Simulation summary

compound	symmetry	functional	electronic DOS in a window of about ±0.2 eV centered on the Fermi energy [states/eV per atom]
Hf6WSi	Pm-3, No. 200	HSEsol	1.163